compound	space group	case	functional	remark	result
Na2PdH4	No. 139	neutral Pd-site vacancy, 28-atom supercell, referenced to the pure elements	SevenNet-l3i5+D3(BJ) (machine-learned potential)	-	E_f 1.82 eV
Pd2Al	No. 62	Sb at the Pd position (site 2 of 2), 1-in-16 replacement	vdW-DF2	doubtful: it includes the strain energy of another functional's geometry	substitution energy 2.02 eV
CdZn3O4	Pmn21	Ag substituting for Cd, 1 in 4	DFT (r2SCAN)	-	net magnetic moment of the simulation cell (spin only) 0.999 μB; highest spin moment of any atom 0.265 μB
PtTe5	No. 10	(100) surface plane, 5.1 Å thick layer	SevenNet-l3i5 (machine-learned potential)	-	γ_surf 0.11 J/m^2